Calculated properties

Zr₂Pd₂In in P4/mbm by r2SCAN → volume-normalised absorption cross-section of a small spherical particle in water over 400–700 nm 14 μm²/μm³, volume-normalised absorption cross-section of a small spherical particle in water over 700–1350 nm 4.6 μm²/μm³
Ta5NbPt2 in P-4m2 by r2SCAN → volume-normalised absorption cross-section of a small spherical particle in water over 400–700 nm 9.5 μm²/μm³, volume-normalised absorption cross-section of a small spherical particle in water over 700–1350 nm 3.3 μm²/μm³